At the SevenNet-l3i5 (machine-learned potential) level, NPdZn3 (space group Pm-3m) shows a heat of formation of -0.07 eV/atom.

According to PET-OMat-S+D3(BJ) (machine-learned potential), ClNSr2 (space group R-3m) has a heat of formation of -1.67 eV/atom.

At the r²SCAN level, Cd3MgS7Zn3 (space group R3m) shows a heat of formation of -0.99 eV/atom.

At the SG4 level, CuGaMgPt (space group F-43m) shows a heat of formation of -0.47 eV/atom.

At the r²SCAN level, CuNi4Rh3 (space group P4/mmm) shows a heat of formation of 0.04 eV/atom.

At the r²SCAN level, Ta3InC (space group Cmcm) shows a heat of formation of -0.32 eV/atom.

According to HSE06, Se4V (space group P4/mcc) has a heat of formation of -0.39 eV/atom.

According to PBEsol, HgP2 (space group I4122) has a heat of formation of 0.01 eV/atom.

According to r2SCAN+SOC, SrMgAg2Ga2 (space group P-3m1) has a heat of formation of -0.33 eV/atom.

According to PBEsol, F5K2P (space group I4mm) has a heat of formation of -2.55 eV/atom.

At the HSE06 level, Al3BNP3 (space group Cm) shows a heat of formation of -0.48 eV/atom.

At the HSE06 level, In2AlGaSbAs3 (space group Cm) shows a heat of formation of -0.37 eV/atom.

At the PBEsol+D3(BJ) level, Cd2Hg2SSeTe2 (space group Cmm2) (remark: doubtful: it includes the strain energy of another functional's geometry) shows a heat of formation of -0.24 eV/atom.

At the PBEsol level, AcLiPb2Se4 (space group I4/mmm) shows a heat of formation of -1.11 eV/atom.

According to LDA, S2Sc2Se (space group Immm) has a heat of formation of -1.98 eV/atom.

At the LDA level, AgF4Rb3 (space group Immm) shows a heat of formation of -2.38 eV/atom.